DFT results

Calculations on NaCa12Sn4SbTe18 (P4mm) with r2SCAN meta-GGA yield a bulk modulus of 38 GPa.